Calculated properties

Crystal & Space group & System & Method & Remark & Result & expt. \\
\hline
TiMoP & Pmn2$_1$ & - & AM05 & doubtful: it includes the strain energy of another functional's geometry & formation enthalpy -0.91 eV per atom & - \\
AlInN2 & P-4m2 & - & AM05 & - & B$_0$ 165 GPa & - \\
Au$_2$Cu$_3$ (001) surface & C2/m & 16.7 Å thick film & PET-OMat-S (machine-learned potential) & - & E$_{surf}$ 1.15 J m⁻² & Cu0.6Au0.4 (alloy): mean surface energy = 0.93 J/m² (1123 K) \\
L11 CoPt (10$\bar{1}$0) surface & - & 4.6 Å thick film & PBEsol & - & mean nearest-neighbor separation 2.444 Å; geometric slab thickness excluding atomic radii 3.410 Å; shortest interatomic distance 2.388 Å & - \\
1T-HfS2 & P-3m1 & sheet, 2 layers & LDA & - & E$_{vac}$ − E$_{VBM}$ 6.36 eV & - \\
Cd$_4$Hg$_2$S$_5$Te & P1 & point defect S$_{i}$ (q = 0), 24-atom cell, μ$_i$ = μ$_i$(pure element) & PBE & - & formation energy 1.21 eV & - \\
WS2 & P63/mmc & sheet, 4 layers & PBE+D3(BJ) & - & mean nearest-neighbor separation 2.408 Å; height difference Δz between the highest and lowest atoms 21.41 Å; average spacing between adjacent layers 6.085 Å & - \\
cubic indium nitride (110) surface & - & 3.6 Å thick film & HSEsol & - & E$_{vac}$ − E$_{VBM}$ 6.14 eV & - \\
indium arsenide (InAs) & Pa$\bar{3}$ & (001) slab, 7.4 Å thick film & PBEsol & doubtful: the cells may differ in a second way, such as a distortion that only some of them made, so their differences needn't come from the stated change & E$_{vac}$ − E$_{VBM}$ 5.13 eV & InAs (F-43m): ionisation energy = 5.3 eV (photoemission threshold) \\
GeSiO4 & P21 & neutral O vacancy (site 3 of 4), 24-atom cell & PBEsol & doubtful & largest displacement magnitude among host-lattice atoms 0.809 Å & - \\
BiSbSe$_3$ & Cc & - & rSCAN & - & calculated direct band gap 0.935 eV & - \\
Sc$_2$Ge$_2$Se$_5$ & P$\bar{3}$m1 & 2D form, 2L & rVV10 & - & cleavage energy E$_{cl}$ 0.35 J m⁻² & - \\